Compound, Symmetry, Case, Functional, Result
monoclinic CoTeBr, C2/m, "2D sheet, 1-layer", HSE06+BSE, binding energy of the lowest direct exciton 0.643 eV; energy of the lowest bright exciton 1.349 eV
AsPN2F4, Cm, -, HSE06+BSE, binding energy of the lowest direct exciton 2.175 eV; energy of the lowest bright exciton 4.421 eV; refractive index at 589 nm with excitons 1.682
trigonal IrSF, P3m1, "2D sheet, 2-layer", HSE06+BSE, binding energy of the lowest direct exciton 0.546 eV; energy of the lowest bright exciton 1.965 eV
monoclinic AgAuB2O4, C2, -, HSE06+BSE, binding energy of the lowest direct exciton 0.584 eV; refractive index at 589 nm with excitons 2.035
trigonal germanium diiodide, P-3m1, "2D sheet, 1-layer", HSE06+BSE, binding energy of the lowest direct exciton 0.719 eV; energy of the lowest bright exciton 2.563 eV
rhombohedral magnesium telluride, R-3m, "2D sheet, 2-layer", G0W0+BSE, binding energy of the lowest direct exciton 0.498 eV
trigonal ScInCrWO8, P3m1, -, HSE06+BSE, binding energy of the lowest direct exciton 1.701 eV; energy of the lowest bright exciton 2.377 eV; onset of strong absorption (10 per μm) 2.354 eV
PtSe2Br2, C2/m, "sheet, 1 layer", G0W0+BSE, binding energy of the lowest direct exciton 0.452 eV; energy of the lowest bright exciton 1.814 eV